| Compound | Symmetry | Theory | Result |
|---|---|---|---|
| YbGeF7 | P21 | r2SCAN shifted to the HSE06 gap | refractive index at long wavelengths 1.41; electronic permittivity 1.99; refractive index at 589 nm 1.41; birefringence at long wavelengths 0.014; birefringence at 589 nm 0.014; Abbe number 150 |
| Ga$_2$InSb$_3$ | Cc, No. 9 | r2SCAN+rVV10 | electron density of states mass 0.023 m_e; effective density of conduction states at 300 K 8.6e+16 per cm³; distance to the next conduction band 0.30 eV; hole mass 0.31 m_e; hole density of states mass 0.79 m_e; effective density of valence states at 300 K 1.8e+19 per cm³ |